DFT results

| Compound | Symmetry | Functional | Result |
|---|---|---|---|
| monoclinic Ni1 P1 Se4 | C2/m, monoclinic | r2SCAN+rVV10 | optical dielectric constant (real part, 633 nm) 7.0; ε″(633 nm) 12 |
| tetragonal Mo1 Nb2 Rh1 | P4/mmm, tetragonal | DFT-r2SCAN | elastic stiffness constant C11 331 GPa; elastic stiffness constant C12 186 GPa; elastic stiffness constant C13 178 GPa; elastic stiffness constant C33 323 GPa; elastic stiffness constant C44 72.3 GPa; elastic stiffness constant C66 110 GPa |
| FeIn2AlO6 | R3 | r2SCAN+U | number of 3d electrons per iron atom in filled states 5.6; VBM-referenced center of mass of the occupied Fe 3d partial DOS -5.59 eV; number of 5s electrons per indium atom in filled states 0.5; VBM-referenced center of mass of the occupied In 5s partial DOS -4.85 eV; number of 5p electrons per indium atom in filled states 0.7; VBM-referenced center of mass of the occupied In 5p partial DOS -3.24 eV |
| Sc2(CN2)3 | R-3c | DFT-r2SCAN | shear modulus 31.6 GPa; E 84.8 GPa; Poisson's coefficient ν 0.34; calculated density 2.35 g/cm³; hydrostatic bulk modulus 71.8 GPa; universal anisotropy index A^U 2.8 |
| tetragonal Hf1 Mo2 Ta1 | P4/mmm, tetragonal | DFT-r2SCAN | N(E_F) including spin-orbit coupling 1.23 per eV per atom |
| hexagonal Ba1 Sb1 | P-62m, hexagonal | r2SCAN+rVV10 | in-plane (ab) hole effective mass 1.1 m_e; m_h* along c 0.46 m_e |
| Pt6AgIn8 | R-3 | DFT-r2SCAN | reflectance at a wavelength of 450 nm 54 %; reflectance at a wavelength of 550 nm 57 %; reflectance at a wavelength of 633 nm 58 %; reflectance at a wavelength of 650 nm 57 % |
| orthorhombic Ni1 Pt1 Rh1 Ti1 | Pmmm, orthorhombic | DFT-r2SCAN | bulk modulus K 238 GPa |
| La2PdZn4Al3 | P-4m2 | DFT-r2SCAN | average Bader volume of La 23.1 Å3; average Bader volume of Pd 22.2 Å3; average Bader volume of Zn 21.3 Å3; average Bader volume of Al 14.9 Å3 |
| monoclinic Bi2 Cl1 S4 Y1 | C2/m, monoclinic | r2SCAN+rVV10 | electron effective mass m* 0.29 m_e |
| hexagonal Mn1 Sc2 Si3 | P63/mmc, hexagonal | DFT-r2SCAN | DOS at the Fermi level 0.43 per eV per atom |
| tetragonal Mg1 Pt2 Sb2 Zr1 | I-42d, tetragonal | DFT-r2SCAN | electron density-of-states effective mass 0.15 m_e; N_C (300 K) 1.4e+18 cm^-3; energy of the next conduction band above the lowest one 0.40 eV; effective hole mass 0.30 m_e; hole density-of-states effective mass 0.32 m_e; effective valence band density of states (300 K) 4.6e+18 cm^-3 |